DFT results

[transition-state theory on optB88-vdW//r²SCAN+rVV10 (no better than guessing on published processes)] bare Ru(0001) versus amorphous Ta2O5 with 4.7 OH per nm², initial uptake of RuO4 with no inhibitor, precursor at 10 Pa (remark: r2SCAN+rVV10 missed its lab check on sticking probabilities; first steps on ideal surfaces, not a film's selectivity; one patch of a glass that a learned potential made; the limits are for a further step that takes 1 s or no time; the slab has a lower form; this approach missed its lab check on selectivity; uptake on Ru(0001) may be too high; uptake on Ta2O5 may be too low): lower bound on the uptake rate on Ru(0001) relative to that on Ta₂O₅ at 150 °C, as log10 = 13.4, lower bound on the uptake rate on Ru(0001) relative to that on Ta₂O₅ at 250 °C, as log10 = 11.8, lower bound on the uptake rate on Ru(0001) relative to that on Ta₂O₅ at 350 °C, as log10 = 10.6, upper limit of log10 of the uptake rate on Ru(0001) over that on Ta₂O₅ at 150 °C = 22.6, upper limit of log10 of the uptake rate on Ru(0001) over that on Ta₂O₅ at 250 °C = 21.6, upper limit of log10 of the uptake rate on Ru(0001) over that on Ta₂O₅ at 350 °C = 21.0